First-principles data

AlTi2C (P6_3/mmc, No. 194), MAX structure, stretched along [0001] with every other stress component held at zero by DFT (r2SCAN) => transverse strain ε⊥ orthogonal to [2-1-10] and the load under an applied tensile strain of 15% -1.9 %, transverse strain ε⊥ orthogonal to [2-1-10] and the load under an applied tensile strain of 17.5% -2.1 %, transverse strain ε⊥ orthogonal to [2-1-10] and the load under an applied tensile strain of 20% -2.2 %, transverse strain ε⊥ orthogonal to [2-1-10] and the load under an applied tensile strain of 22.5% -2.3 %, transverse strain ε⊥ orthogonal to [2-1-10] and the load under an applied tensile strain of 25% -2.4 %, transverse strain ε⊥ orthogonal to [2-1-10] and the load under an applied tensile strain of 27.5% -2.4 %
gaseous TeH(OtBu), name: (tert-butoxo)hydridotellurium by B2GP-PLYP-D3(BJ)//ωB97X-D3(BJ) (remark: not checked against measurements; the ion is at best metastable) => IE_ad 7.86 eV
a-Si:H with 10 at.% H (H12Si108 model), reaction Si-Si + HBr → Si-Br + H-Si of one molecule with one Si-Si bond, at one 2.43 Å bond picked for a low transition state, with the attacked Si bonded to 4 Si, and the leaving Si to 4 Si at angles of 94°, 104° and 126° to the bond, at the transition state by r2SCAN+rVV10 (remark: a learned potential made the glass) => net charge on the attacked Si by Bader partitioning 0.14 e, net Bader charge on the departing Si -0.04 e, Bader charge on the Br atom of the molecule -0.50 e, transferred-H Bader charge -0.33 e
a-SiO2 surface, OH coverage 4.1 nm⁻², etch step (*O)2SiF2 + HF(g) + NH3(g) → (*O)SiF3 + *OH + NH3(g) (HF breaking the Si-O back bond, with NH3 as the proton's relay), Si site with initial d(Si–F) = 1.58, 1.58 Å and d(Si–O) = 1.59, 1.61 Å, 1.45 nm² supercell by ωB97M-V//r2SCAN+rVV10 (remark: not checked against measurements; one patch of a glass that a learned potential made; one site of one small amorphous model; the reference surface relaxed to a lower form; the surface is metastable, as it has a lower form) => energy of reaction between the separated reactants and the separated products -0.27 eV, reaction energy from the separated reactants to the separated products, at the best site found -0.48 eV
HfO2(-111) (monoclinic, clean surface), C atom (bonded to H, 2 C and Mg; one of 3 alike) of intact adsorbed MgCp2, θ = 0.76 nm⁻² by r2SCAN ΔSCF on r2SCAN+rVV10 geometries (remark: its lab check passed, but had no case like this; partly dissociated, with a bond stretched by over 18%) => C 1s core ionization energy (relative to the vacuum level of the surface with no adsorbate, calibrated using one experimental peak) 289.28 eV
borosilicate glass (Si30B8O72 model, Si:B = 15:4), one triplet O2 molecule, energetically preferred site in one glass model, centered 3.22 Å from the nearest atom of the unperturbed network, closest approach O–B at 3.16 Å by r2SCAN+rVV10 (remark: not checked against measurements; the glass is a bond-switching model; the search can miss sites where the gas takes an electron or reacts) => energy of solution from the gas phase (negative if energetically favourable) -0.29 eV, E_sol(with ZPE) − E_sol(without ZPE) 0.02 eV
Si(110) with every atop Si site capped by one H atom, ordered monolayer of the alkyne C14H26 (Si-H* + R-C≡CH → Si-CH=CHR*, R = dodecyl) by rev-vdW-DF2 (remark: not checked against measurements; a small difference, which magnifies errors) => reaction energy per additional molecule as coverage goes from 3.19 to 4.79 nm⁻² (negative if favourable) -2.8 eV
Si3H8* → SiH3SiH2SiH2* + H* on the Si-terminated tetragonal WSi2(112) surface with 9.6 CO/nm² preadsorbed, lateral cell area: 1.24 nm² by harmonic transition-state theory on rev-vdW-DF2 (remark: this method missed its lab check on clean surfaces' barriers; the layer has a lower arrangement that the search missed; the surface itself rearranges; counts from the reactant's rearranged layer; the top may be too high, as its layer is in a higher form than the reactant's; the search may have missed a lower arrangement of the layer; may include a further rebuilding of the surface; the layer is metastable; only an estimate, as no saddle converged) => log10(sr) at 300 °C, with sr the reactive sticking coefficient without blocking by the layer -13.5
HfZrO4 (HZO) (Pc, No. 7), (Al_{Zr}–W_{Hf}) defect complex, polar orthorhombic phase, Hf and Zr in alternate (001) planes, charge -2, spin 3/2, about C1 symmetry, nucleus: Al with 6 O at 1.87 to 2.08 Å, part of the defect, 3.62 Å from the atom with the most spin by PBEsol on HSE06 geometries => aluminum-27 nuclear quadrupole coupling eQV_zz/h -3.52 MHz, net unpaired spin inside the atomic Voronoi polyhedron 0.012 electrons
ZnInGaO4 (indium gallium zinc oxide) (R3m, No. 160), vanadium dopant on an indium site, ordered model, q = +2, n_def = 1×10²⁰ cm⁻³, without phonon-carrier scattering by HSE06 (partly with r2SCAN force constants) + T-matrix and Boltzmann transport (remark: the same calculation in r2SCAN missed its lab check on dopants that give free carriers; the defect's scattering is probably a little low; the change in the bonds probably reaches beyond the atoms calculated; the real, disordered material conducts heat much less well) => phonon thermal conductivity parallel to the c-axis at T = 300 K 13.8 W/m·K
water-driven breaking of the Si–O bond in Si(OH)3–OPO(OH)2 (model cluster for PSG) in aqueous solution, promoted by NH3, associative attack at 1 molar etchant, with 3 more water molecules included explicitly by r2SCAN-D4/SMD//B3LYP-D4 (remark: this method missed its lab check) => ΔG‡ at 25 °C (maximum rise in G from the reactants or any prior minimum) 47.9 kJ mol⁻¹, log10 of the Eyring rate constant per bond (s⁻¹) at 25 °C and 1 M etchant 4.4
Ru (P63/mmc), S trapped at a vacancy, S next to 9 Ru, including the vacancy's formation, S taken from S2 gas by RPBE on rescaled r2SCAN geometries (remark: not checked against measurements) => energy of solution ΔE_sol (ZPE not included) 1.43 eV, energy of solution corrected for zero-point vibrations using r2SCAN frequencies 1.44 eV
the reaction Ru(acac)2(CO)2* → Ru(CH3C(O)CC(CH3)O)(acac)(CO)2* + H* on Al-terminated RuAl(100) precovered with 2.5 CH3 per nm², 1.61 nm² cell, acac: acetylacetonate by r2SCAN+rVV10//rev-vdW-DF2 (remark: the same calculation in rev-vdW-DF2 missed its lab check on clean surfaces' barriers; the barrier may be far too high, as the path may not begin at the reactant's lowest pose) => activation energy from the adsorbed reactant 1.46 eV
the gas-phase dissociative electron attachment e⁻ + P(NEtMe)2(OH) → P(NEtMe)2⁻ + OH by PBE0-D3(BJ)//ωB97X-D3(BJ) (remark: not checked against measurements) => 0 K thermochemical threshold energy 3.49 eV
Ta (Im-3m), N migration by the interstitial mechanism by r2SCAN + harmonic transition-state theory (remark: this method missed its lab check on diffusivities) => log₁₀ D (D in m²/s) at 100 °C -26.9, log₁₀ D (D in m²/s) at 400 °C -17.8, log₁₀ D (D in m²/s) at 800 °C -13.7, activation energy for diffusion from the Arrhenius slope at 400 °C 1.50 eV, log₁₀ of the diffusivity prefactor in m²/s at 400 °C -6.6
wurtzite gallium(III) nitride, (Sc_{Ga}–F_{i}) defect complex, spin state with total moment 0 μB for defect charge +1 and 1 μB for defect charge 0 by hybrid DFT (HSE06) (remark: the same atoms are lower as another defect; one charge is never the lowest (negative U)) => mass-weighted displacement ΔQ between charge states +1 and 0 6.03 amu^½ Å, peak atomic displacement for the +1/0 charge-state pair 1.20 Å